When the cleavage of the Sn–O bond in the tin-oxo resist model cluster Sn(CH3)(OH)2-OSn(OH)2CH3 by aqueous NH3 (3 further explicit waters, etchant at 1 mol/L, a path on which the metal first binds the new group) is calculated with PBE0-D3(BJ)/SMD//B3LYP-D4 (remark: this method missed its lab check; includes the metal's uptake of water; the metal may hold too few waters; forms with a further bridge, which can be much lower, were left out), the Gibbs energy of the reactant complex relative to the separated reactants (25 °C) is -10.3 kJ/mol, the Gibbs energy of the intermediate relative to the separated reactants (with the bond whole and a new group other than water on the metal, 25 °C) is -26.9 kJ/mol, the Gibbs energy of the second transition state relative to the separated reactants (Sn-O breaks, 25 °C) is 1.0 kJ/mol and the Gibbs energy of the product complex relative to the separated reactants (25 °C) is -7.4 kJ/mol.
When In-As bond breaking by acid hydrolysis (H3O⁺, aqueous) in the In(OH)2(H2O)-AsH2 cluster model of InAs (2 further explicit waters, etchant at 1 mol/L, hydrolysis) is calculated with ωB97M-V/C-PCM//B3LYP-D4 (remark: this method missed its lab check; includes the metal's uptake of water; the metal may hold too few waters), the Gibbs energy of the reactant complex relative to the separated reactants (25 °C) is -66.7 kJ/mol, the Gibbs energy of the first transition state relative to the separated reactants (3 H transfers, 25 °C) is 57.6 kJ/mol, the Gibbs energy of the intermediate relative to the separated reactants (with the bond whole and no new group other than water on the metal, 25 °C) is 6.5 kJ/mol, the Gibbs energy of the second transition state relative to the separated reactants (In-As breaks, 25 °C) is 10.1 kJ/mol and the Gibbs energy of the product complex relative to the separated reactants (25 °C) is -5.4 kJ/mol.
When the aqueous WO2(OH)-OWO2OH + F⁻ reaction (W–O cleavage, WO3 cluster model) (1 further explicit water, etchant at 1 mol/L, a path on which the metal first binds the new group) is calculated with r2SCAN-D4/SMD//B3LYP-D4 (remark: this method missed its lab check; includes the metal's uptake of water; the metal may hold too few waters; with so few waters the separated reactants lie too high, so the etchant seems too reactive; forms with a further bridge, which can be much lower, were left out), the Gibbs energy of the reactant complex relative to the separated reactants (25 °C) is -74.1 kJ/mol, the Gibbs energy of the first transition state relative to the separated reactants (W-F forms and H transfer, 25 °C) is -65.4 kJ/mol, the Gibbs energy of the intermediate relative to the separated reactants (with the bond whole and a new group other than water on the metal, 25 °C) is -109.4 kJ/mol and the Gibbs energy of the product complex relative to the separated reactants (25 °C) is -75.6 kJ/mol.
We ran PBE0-D3(BJ)/SMD//B3LYP-D4 on the aqueous cleavage of the Ti-N bond of TiF3-NHTi(OH)3 (a cluster model of the oxidised surface of a nitride of Ti) by HF2⁻ (3 further explicit waters, etchant at 1 mol/L, a path on which the metal first binds the new group) (remark: this method missed its lab check; includes the metal's uptake of water; the metal may hold too few waters; forms with a further bridge, which can be much lower, were left out) and found that its Gibbs energy of the reactant complex relative to the separated reactants (25 °C) is -64.7 kJ/mol, its Gibbs energy of the first transition state relative to the separated reactants (Ti-F forms and H transfer, 25 °C) is -27.1 kJ/mol, its Gibbs energy of the intermediate relative to the separated reactants (with the bond whole and a new group other than water on the metal, 25 °C) is -94.9 kJ/mol, its Gibbs energy of the second transition state relative to the separated reactants (Ti-N breaks, 25 °C) is -49.0 kJ/mol and its Gibbs energy of the product complex relative to the separated reactants (25 °C) is -173.2 kJ/mol.
We ran ωB97M-V/C-PCM//B3LYP-D4 on the Si-Si bond-breaking attack of HF2⁻(aq) on the Si(SiH3)F2-SiH3 cluster model of silicon (6 further explicit waters, etchant at 1 mol/L, associative path) (remark: this method missed its lab check) and found that its Gibbs energy of the reactant complex relative to the separated reactants (25 °C) is 21.7 kJ/mol, its Gibbs energy of the first transition state relative to the separated reactants (Si-F forms, 25 °C) is 43.9 kJ/mol, its Gibbs energy of the first intermediate relative to the separated reactants (adduct, 25 °C) is 1.6 kJ/mol, its Gibbs energy of the second transition state relative to the separated reactants (Si-F forms and H transfer, 25 °C) is 39.3 kJ/mol, its Gibbs energy of the second intermediate relative to the separated reactants (adduct, 25 °C) is 16.3 kJ/mol and its Gibbs energy of the third intermediate relative to the separated reactants (with the bond broken and a new group on the center, 25 °C) is 33.3 kJ/mol.
We ran ωB97M-V/C-PCM//B3LYP-D4 on Si-O bond breaking by HF (aqueous, SiO_xN_y cluster model Si(NHSiH3)(OSiH3)(OH)-OSiH3) (3 further explicit waters, etchant at 1 mol/L, associative path) (remark: this method missed its lab check) and found that its Gibbs energy of the reactant complex relative to the separated reactants (25 °C) is 22.0 kJ/mol.
We ran r2SCAN-D4/SMD//B3LYP-D4 on the aqueous etch step in which HF2⁻ breaks the Si-N bond of SiF2-NH in silicon nitride modeled as the ring cluster SiF2NH(SiH2NH) (3 further explicit waters, etchant at 1 mol/L, associative path) (remark: this method missed its lab check) and found that its Gibbs energy of the reactant complex relative to the separated reactants (25 °C) is 22.9 kJ/mol, its Gibbs energy of the first intermediate relative to the separated reactants (adduct, 25 °C) is -21.6 kJ/mol, its Gibbs energy of the second transition state relative to the separated reactants (2 H transfers, 25 °C) is -24.0 kJ/mol, its Gibbs energy of the second intermediate relative to the separated reactants (adduct, 25 °C) is -73.4 kJ/mol, its Gibbs energy of the third intermediate relative to the separated reactants (adduct, 25 °C) is -74.9 kJ/mol and its Gibbs energy of the third transition state relative to the separated reactants (Si-N breaks, 25 °C) is -72.1 kJ/mol.
We ran ωB97M-V/C-PCM//B3LYP-D4 on the aqueous cleavage of the In-N bond of In(OH)2(H2O)-NHIn(OH)2(H2O) (a cluster model of InN) by H2O2 (keeping its O-O bond) (3 further explicit waters, etchant at 1 mol/L, a path on which the metal first binds the new group) (remark: this method missed its lab check; includes the metal's uptake of water; the metal may hold too few waters; forms with a further bridge, which can be much lower, were left out) and found that its Gibbs energy of the reactant complex relative to the separated reactants (25 °C) is -58.2 kJ/mol, its Gibbs energy of the first transition state relative to the separated reactants (In-O forms and H transfer, 25 °C) is -38.4 kJ/mol, its Gibbs energy of the intermediate relative to the separated reactants (with the bond whole and a new group other than water on the metal, 25 °C) is -54.3 kJ/mol, its Gibbs energy of the second transition state relative to the separated reactants (In-N breaks, 25 °C) is 1.1 kJ/mol and its Gibbs energy of the product complex relative to the separated reactants (25 °C) is -70.1 kJ/mol.
When the wet-etch step in which H2O2 cleaves the Ga-N bond of GaF2(H2O)-NHGa(OH)2(H2O), a cluster representing GaN, in water without breaking its own O-O bond (3 further explicit waters, etchant at 1 mol/L, a path on which the metal first binds the new group) is calculated with LC-ωPBE-D3(BJ)/SMD//B3LYP-D4 (remark: this method missed its lab check; includes the metal's uptake of water; the metal may hold too few waters; forms with a further bridge, which can be much lower, were left out), the Gibbs energy of the reactant complex relative to the separated reactants (25 °C) is 1.4 kJ/mol, the Gibbs energy of the first transition state relative to the separated reactants (2 Ga-O bonds form and H transfer, 25 °C) is 39.9 kJ/mol, the Gibbs energy of the intermediate relative to the separated reactants (with the bond whole and a new group other than water on the metal, 25 °C) is 7.8 kJ/mol, the Gibbs energy of the second transition state relative to the separated reactants (Ga-N breaks, 25 °C) is 81.2 kJ/mol and the Gibbs energy of the product complex relative to the separated reactants (25 °C) is -7.4 kJ/mol.
We ran PBE0-D3(BJ)/SMD//B3LYP-D4 on the aqueous cleavage of the Si-O bond of Si(OSiH3)(CH3)2-OSiH3 (a cluster model of a low-k organosilicate) by two HF (3 further explicit waters, etchant at 1 mol/L, its parts already together, direct path with no adduct) (remark: this method missed its lab check) and found that its Gibbs energy of the reactant complex relative to the separated reactants (25 °C) is 28.5 kJ/mol, its Gibbs energy of the transition state relative to the separated reactants (Si-F forms, Si-O breaks and 5 H transfers, 25 °C) is 82.9 kJ/mol and its Gibbs energy of the product complex relative to the separated reactants (25 °C) is 23.9 kJ/mol.
We ran DLPNO-CCSD(T)/CBS//B3LYP-D4 plus ωB97M-V/SMD solvation on the OH⁻-driven Si-O bond-breaking step of Si(CH3)2-O within the low-k organosilicate model ring Si(CH3)2O(SiH2O), in water (3 further explicit waters, etchant at 1 mol/L, direct path with no adduct) (remark: this method missed its lab check) and found that its Gibbs energy of the reactant complex relative to the separated reactants (25 °C) is 35.0 kJ/mol, its Gibbs energy of the transition state relative to the separated reactants (Si-O forms, Si-O breaks and H transfer, 25 °C) is 39.8 kJ/mol and its Gibbs energy of the product complex relative to the separated reactants (25 °C) is -101.4 kJ/mol.
When Ge–O rupture in Ge(GeH3)3–OGeH3 by HCl in aqueous medium (cluster model, native GeOx) (3 further explicit waters, etchant at 1 mol/L, its parts already together, associative path) is calculated with LC-ωPBE-D3(BJ)/SMD//B3LYP-D4 (remark: this method missed its lab check), the Gibbs energy of the reactant complex relative to the separated reactants (25 °C) is 3.2 kJ/mol, the Gibbs energy of the intermediate relative to the separated reactants (adduct, 25 °C) is -7.9 kJ/mol and the Gibbs energy of the product complex relative to the separated reactants (25 °C) is -12.7 kJ/mol.
When Si-N bond breaking by acid hydrolysis (H3O⁺, aqueous) in the SiF3-N(CH3)SiH3 cluster model of SiCN (3 further explicit waters, etchant at 1 mol/L, associative path) is calculated with LC-ωPBE-D3(BJ)/SMD//B3LYP-D4 (remark: this method missed its lab check), the Gibbs energy of the reactant complex relative to the separated reactants (25 °C) is 34.4 kJ/mol, the Gibbs energy of the first intermediate relative to the separated reactants (adduct, 25 °C) is 56.7 kJ/mol, the Gibbs energy of the second transition state relative to the separated reactants (H transfer, 25 °C) is 59.6 kJ/mol, the Gibbs energy of the second intermediate relative to the separated reactants (adduct, 25 °C) is 17.7 kJ/mol, the Gibbs energy of the third intermediate relative to the separated reactants (adduct, 25 °C) is -3.5 kJ/mol and the Gibbs energy of the product complex relative to the separated reactants (25 °C) is -42.4 kJ/mol.
When the Si-Si bond-breaking attack of HF2⁻(aq) on the SiF3-SiH(SiH3)2 cluster model of silicon (3 further explicit waters, etchant at 1 mol/L, associative path) is calculated with ωB97M-V/SMD//B3LYP-D4 (remark: this method missed its lab check), the Gibbs energy of the reactant complex relative to the separated reactants (25 °C) is 20.5 kJ/mol, the Gibbs energy of the first intermediate relative to the separated reactants (adduct, 25 °C) is -23.7 kJ/mol, the Gibbs energy of the second transition state relative to the separated reactants (Si-F forms and H transfer, 25 °C) is 0.6 kJ/mol, the Gibbs energy of the second intermediate relative to the separated reactants (adduct, 25 °C) is -15.4 kJ/mol, the Gibbs energy of the third transition state relative to the separated reactants (Si-Si breaks and 2 H transfers, 25 °C) is 20.8 kJ/mol and the Gibbs energy of the product complex relative to the separated reactants (25 °C) is -147.4 kJ/mol.
We ran ωB97M-V/C-PCM//B3LYP-D4 on the aqueous cleavage of the Ge-H bond of Ge(SiH3)3-H (a cluster model of SiGe) by acid hydrolysis with H3O⁺ (3 further explicit waters, etchant at 1 mol/L, direct path with no adduct) (remark: this method missed its lab check) and found that its Gibbs energy of the reactant complex relative to the separated reactants (25 °C) is 44.7 kJ/mol, its Gibbs energy of the transition state relative to the separated reactants (Ge-O forms, Ge-H breaks and H transfer, 25 °C) is 152.8 kJ/mol and its Gibbs energy of the product complex relative to the separated reactants (25 °C) is 45.7 kJ/mol.
When the aqueous cleavage of the Si-O bond of Si(CH3)(OH)2-OSiH3 (a cluster model of a low-k organosilicate) by H3PO4 (1 further explicit water, etchant at 1 mol/L, associative path) is calculated with r2SCAN-D4/SMD//B3LYP-D4 (remark: this method missed its lab check), the Gibbs energy of the reactant complex relative to the separated reactants (25 °C) is 8.5 kJ/mol, the Gibbs energy of the first transition state relative to the separated reactants (Si-O forms and H transfer, 25 °C) is 87.9 kJ/mol, the Gibbs energy of the intermediate relative to the separated reactants (adduct, 25 °C) is 61.6 kJ/mol, the Gibbs energy of the second transition state relative to the separated reactants (Si-O breaks, 25 °C) is 65.0 kJ/mol and the Gibbs energy of the product complex relative to the separated reactants (25 °C) is 11.8 kJ/mol.
When aqueous-phase scission of the titanium–oxygen bond in Ti(OH)F2-OTi(OH)3 (a molecular model for TiO2) by the OH⁻ ion (3 further explicit waters, etchant at 1 mol/L, hydrolysis) is calculated with ωB97M-V/C-PCM//B3LYP-D4 (remark: this method missed its lab check; includes the metal's uptake of water; the metal may hold too few waters; forms with a further bridge, which can be much lower, were left out), the Gibbs energy of the reactant complex relative to the separated reactants (25 °C) is -95.3 kJ/mol, the Gibbs energy of the transition state relative to the separated reactants (Ti-O breaks, 25 °C) is -47.9 kJ/mol and the Gibbs energy of the product complex relative to the separated reactants (25 °C) is -66.3 kJ/mol.
We ran ωB97M-V/C-PCM//B3LYP-D4 on aqueous-phase scission of the silicon–germanium bond in Si(GeH3)(OH)F-GeH3 (a molecular model for SiGe) by the OH⁻ ion (3 further explicit waters, etchant at 1 mol/L, associative path) (remark: this method missed its lab check) and found that its Gibbs energy of the reactant complex relative to the separated reactants (25 °C) is -29.6 kJ/mol, its Gibbs energy of the first transition state relative to the separated reactants (Si-O forms and 2 H transfers, 25 °C) is 11.5 kJ/mol, its Gibbs energy of the first intermediate relative to the separated reactants (adduct, 25 °C) is -33.4 kJ/mol, its Gibbs energy of the second transition state relative to the separated reactants (Si-Ge breaks, 25 °C) is -33.6 kJ/mol, its Gibbs energy of the second intermediate relative to the separated reactants (with the bond broken and a new group on the center, 25 °C) is -58.0 kJ/mol and its Gibbs energy of the third transition state relative to the separated reactants (H transfer, 25 °C) is -50.3 kJ/mol.
We ran ωB97M-V/C-PCM//B3LYP-D4 on aqueous-phase scission of the germanium–silicon bond in GeH3-SiH3 (a molecular model for SiGe) by the NH2O⁻ ion (3 further explicit waters, etchant at 1 mol/L, direct path with no adduct) (remark: this method missed its lab check) and found that its Gibbs energy of the reactant complex relative to the separated reactants (25 °C) is 36.8 kJ/mol, its Gibbs energy of the intermediate relative to the separated reactants (with the bond broken and a new group on the center, 25 °C) is 97.5 kJ/mol, its Gibbs energy of the second transition state relative to the separated reactants (H transfer, 25 °C) is 118.5 kJ/mol and its Gibbs energy of the product complex relative to the separated reactants (25 °C) is 17.0 kJ/mol.
When the aqueous cleavage of the Si-O bond of Si(OSiH3)3-OH (a cluster model of SiO2) by water (helped by NH3) (3 further explicit waters, etchant at 1 mol/L, associative path) is calculated with r2SCAN-D4/SMD//B3LYP-D4 (remark: this method missed its lab check), the Gibbs energy of the reactant complex relative to the separated reactants (25 °C) is -1.2 kJ/mol, the Gibbs energy of the first transition state relative to the separated reactants (Si-O forms, 25 °C) is 56.5 kJ/mol, the Gibbs energy of the first intermediate relative to the separated reactants (adduct, 25 °C) is 40.1 kJ/mol, the Gibbs energy of the second intermediate relative to the separated reactants (adduct, 25 °C) is 28.3 kJ/mol, the Gibbs energy of the third transition state relative to the separated reactants (H transfer, 25 °C) is 44.5 kJ/mol and the Gibbs energy of the fourth transition state relative to the separated reactants (Si-O breaks, 25 °C) is 53.7 kJ/mol.
When the breaking of the Si-Ge bond in a cluster model of SiGe, Si(OH)3-Ge(GeH3)3, on reaction with HF in the aqueous phase (3 further explicit waters, etchant at 1 mol/L, associative path) is calculated with ωB97M-V/C-PCM//B3LYP-D4 (remark: this method missed its lab check), the Gibbs energy of the reactant complex relative to the separated reactants (25 °C) is 20.8 kJ/mol, the Gibbs energy of the first transition state relative to the separated reactants (Si-F forms and 2 H transfers, 25 °C) is 64.6 kJ/mol, the Gibbs energy of the first intermediate relative to the separated reactants (adduct, 25 °C) is 50.1 kJ/mol, the Gibbs energy of the second transition state relative to the separated reactants (Si-Ge breaks, 25 °C) is 51.6 kJ/mol, the Gibbs energy of the second intermediate relative to the separated reactants (with the bond broken and a new group on the center, 25 °C) is 34.2 kJ/mol and the Gibbs energy of the third transition state relative to the separated reactants (H transfer, 25 °C) is 27.6 kJ/mol.
We ran ωB97M-V/C-PCM//B3LYP-D4 on the aqueous cleavage of the Si-Si bond of SiH-Si at a corner of a ten-atom cage cut from silicon and capped with H, as on a (111) face (a cluster model of silicon) by water (helped by H3PO4) (3 further explicit waters, etchant at 1 mol/L, associative path) (remark: this method missed its lab check) and found that its Gibbs energy of the reactant complex relative to the separated reactants (25 °C) is 41.5 kJ/mol, its Gibbs energy of the first transition state relative to the separated reactants (Si-O forms and H transfer, 25 °C) is 169.6 kJ/mol, its Gibbs energy of the first intermediate relative to the separated reactants (adduct, 25 °C) is 149.6 kJ/mol, its Gibbs energy of the second intermediate relative to the separated reactants (with the bond broken and a new group on the center, 25 °C) is 143.8 kJ/mol and its Gibbs energy of the product complex relative to the separated reactants (25 °C) is -4.7 kJ/mol.
When Si-O bond breaking by acid hydrolysis (H3O⁺, aqueous) in the SiF3-OSiH3 cluster model of SiO2 (6 further explicit waters, etchant at 1 mol/L, associative path) is calculated with ωB97M-V/C-PCM//B3LYP-D4 (remark: this method missed its lab check; probably too high, as the hydronium must stay beside the bond), the Gibbs energy of the reactant complex relative to the separated reactants (25 °C) is 33.5 kJ/mol, the Gibbs energy of the first transition state relative to the separated reactants (Si-O forms, 25 °C) is 46.9 kJ/mol, the Gibbs energy of the first intermediate relative to the separated reactants (adduct, 25 °C) is 44.9 kJ/mol, the Gibbs energy of the second intermediate relative to the separated reactants (adduct, 25 °C) is 41.6 kJ/mol, the Gibbs energy of the third transition state relative to the separated reactants (H transfer, 25 °C) is 51.7 kJ/mol and the Gibbs energy of the third intermediate relative to the separated reactants (adduct, 25 °C) is 50.6 kJ/mol.
When the aqueous cleavage of the Ge-F bond of Ge(OH)3-F by HF with H3O⁺ (3 further explicit waters, etchant at 1 mol/L, its parts already together, associative path) is calculated with r2SCAN-D4/SMD//B3LYP-D4 (remark: this method missed its lab check), the Gibbs energy of the reactant complex relative to the separated reactants (25 °C) is 17.1 kJ/mol, the Gibbs energy of the first transition state relative to the separated reactants (Ge-F forms and H transfer, 25 °C) is 32.0 kJ/mol, the Gibbs energy of the intermediate relative to the separated reactants (adduct, 25 °C) is 2.4 kJ/mol, the Gibbs energy of the second transition state relative to the separated reactants (Ge-F breaks and H transfer, 25 °C) is 28.3 kJ/mol and the Gibbs energy of the product complex relative to the separated reactants (25 °C) is 18.6 kJ/mol.